{"formula": "In2GaP3(010) slab", "sg": "Imm2, no. 44", "case": "6.1 Å thick", "xc": "PBEsol", "E_vac − E_VBM [eV]": 5.04}